Q: What does r2SCAN give for half-Heusler MgCuSn (100)?
A: The surface energy is 1.12 J/m2.

Q: What does r2SCAN give for Sc3AsTe3 (001) (P2_1/m, #11)?
A: The surface energy is 0.25 J/m2.

Task: estimate the r2SCAN result for Ta4CoC2 (131) (Cmcm, #63) (spin polarization neglected).
Answer: surface energy 2.77 J/m2

Q: What does r2SCAN+rVV10 give for Ca3Au4 (02-21) (R-3, #148)?
A: The surface energy is 0.98 J/m2.

Q: What does r2SCAN+rVV10 give for ordered In0.75Ga0.25P (211) (P-43m, #215)?
A: The surface energy is 0.62 J/m2.

Q: What does r2SCAN give for the (10-11) surface of Ca9Bi3N2 (P-3m1)?
A: The surface energy is 0.52 J/m2.

Q: What does r2SCAN give for the (001) surface of Ti2VPd (P4/mmm)?
A: The surface energy is 1.85 J/m2.

Task: estimate the r2SCAN result for the (310) surface of antiperovskite Sc3AlC (Pm-3m).
Answer: surface energy 1.92 J/m2

Q: What does r2SCAN give for Sr4Zn3Si5 (0001) (P6_3/mmc, #194)?
A: The surface energy is 1.09 J/m2.

Task: estimate the r2SCAN+rVV10 result for chalcopyrite CuInS2 (101).
Answer: surface energy 0.68 J/m2

Q: What does r2SCAN give for SrPdIn (100) (Pnma, #62)?
A: The surface energy is 0.88 J/m2.

Q: What does r2SCAN give for A15 Nb3Si (211) (Pm-3n, #223)?
A: The surface energy is 2.11 J/m2.

Q: What does r2SCAN give for the (100) surface of SrCu2GeSe4 (Ama2)?
A: The surface energy is 0.50 J/m2.

Task: estimate the r2SCAN result for Ni4Si (110) (I4/m, #87) (spin polarization neglected).
Answer: surface energy 2.45 J/m2

Q: What does r2SCAN give for the (101) surface of V5Ge2B (I4/mcm)?
A: The surface energy is 2.25 J/m2.

Task: estimate the r2SCAN result for KPO2F2 (011) (Pnma, #62).
Answer: surface energy 0.19 J/m2

Task: estimate the r2SCAN result for epsilon-TaN (11-20) (P-62m, #189).
Answer: surface energy 2.90 J/m2

Q: What does r2SCAN give for the (111) surface of LaPdSi2 (Cmcm)?
A: The surface energy is 1.20 J/m2.

Task: estimate the r2SCAN result for the (010) surface of BaIr2In5 (Immm).
Answer: surface energy 0.83 J/m2

Q: What does r2SCAN+rVV10 give for Sc3Te2Se2 (101) (C2/m, #12)?
A: The surface energy is 0.62 J/m2.

Task: estimate the r2SCAN+rVV10 result for the (10-12) surface of V5GaC2 (P63/mmc).
Answer: surface energy 2.81 J/m2

Q: What does r2SCAN+U give for Zn2Ti3O8 (10-10) (P6_3mc, #186)?
A: The surface energy is 1.18 J/m2.

Task: estimate the r2SCAN+rVV10 result for ThNbC2 (001) (Pnma, #62).
Answer: surface energy 2.27 J/m2

Task: estimate the r2SCAN+rVV10 result for calcium-ferrite-type CaGa2O4 (001) (Pnma, #62).
Answer: surface energy 1.58 J/m2

Task: estimate the r2SCAN result for Ba3Sr4O7 (105) (Immm, #71).
Answer: surface energy 0.57 J/m2

Q: What does r2SCAN give for beta-Bi2Ti4O11 (010)?
A: The surface energy is 0.77 J/m2.

Task: estimate the r2SCAN+rVV10 result for cubic AlF3 (210).
Answer: surface energy 1.08 J/m2

Task: estimate the r2SCAN+rVV10 result for the (201) surface of Sc3Se2S2 (C2/m).
Answer: surface energy 0.67 J/m2

Q: What does r2SCAN give for the (001) surface of Tc4Al3 (I4/mmm)?
A: The surface energy is 1.58 J/m2.

Q: What does r2SCAN+rVV10 give for the (01-12) surface of rhombohedral BiAlO3 (R3c)?
A: The surface energy is 1.11 J/m2.

Q: What does r2SCAN give for Zn3BeSe4 (331) (P-43m, #215)?
A: The surface energy is 0.61 J/m2.

Q: What does r2SCAN give for the (10-14) surface of RbYO2 (R-3m)?
A: The surface energy is 0.59 J/m2.